Calculated properties

Task: estimate the r2SCAN+SOC result for Sn incorporated on the Sc sublattice in rock-salt scandium monosulfide in Fm3̄m (1 in 16).
Answer: electronic DOS in a window of about ±0.4 eV centered on the Fermi energy 0.494 states/eV per atom

Q: What does HSE06 hybrid DFT give for Cd substituting for Ag in AuAgIn4 in P4/mmm (1 in 4) (remark: doubtful)?
A: The electronic DOS in a window of about ±0.4 eV centered on the Fermi energy is 0.302 states/eV per atom.

Q: What does r2SCAN meta-GGA give for Cr incorporated on the Cu sublattice in infinite-layer SrCuO₂ in P4/mmm (1 in 8)?
A: The electronic DOS in a window of about ±0.4 eV centered on the Fermi energy is 0.139 states/eV per atom, the spin polarisation of the electronic states near the Fermi level is 33.14 %, the total spin moment ms of the cell is 4.495 μ_B and the largest atomic spin magnetic moment is 2.845 μ_B.

Q: What does r2SCAN+D3(BJ)+SOC give for a neutral Zr-site vacancy (site 2 of 2) in trigonal Hf₃Zr₂Se₆Te₄ in P3m1 (45-atom cell)?
A: The electronic DOS in a window of about ±0.4 eV centered on the Fermi energy is 0.174 states/eV per atom.